First-principles data

We ran optB88-vdW on Hf3TaS6TeSe [Cm, monoclinic] and found that its heat of formation is -1.54 eV per atom.
When the titanium zirconium germanide TiZrGe [Pmm2, orthorhombic] is calculated with SevenNet-0 (machine-learned potential), the heat of formation is -0.64 eV per atom.
When ScPt2Zn3 [P6/mmm] is calculated with r²SCAN+D3(BJ), the heat of formation is -0.72 eV per atom.
We ran vdW-DF-cx on Ag4BC [P4/mmm, tetragonal] and found that its heat of formation is 1.10 eV per atom.
We ran HSE06 on the yttrium nickel telluride Y2Ni2Te [P-6m2, hexagonal] and found that its heat of formation is -0.85 eV per atom.
When YCuInGa4 [P4/mmm] is calculated with SevenNet-0 (machine-learned potential), the heat of formation is -0.34 eV per atom.
We ran r²SCAN+D3(BJ)-ATM on H2GaCl5 [P1] and found that its heat of formation is -0.97 eV per atom.
We ran HSE06 on HfNiGe [P63mc] and found that its heat of formation is -0.82 eV per atom.
We ran r²SCAN+SOC on Ga5N3Sb2 [R3m, rhombohedral] (remark: doubtful: it includes the strain energy of another functional's geometry) and found that its heat of formation is -0.20 eV per atom.
We ran HSE06 on the Pt-Cu-In compound PtCuIn4 [I422, tetragonal] (remark: doubtful: it includes the strain energy of another functional's geometry) and found that its heat of formation is -0.31 eV per atom.
When the calcium tin arsenide Ca2Sn3As [Cm, monoclinic] is calculated with r²SCAN, the heat of formation is -0.55 eV per atom.
We ran MS1 on CsIrS2 [P-3m1] and found that its heat of formation is -0.57 eV per atom.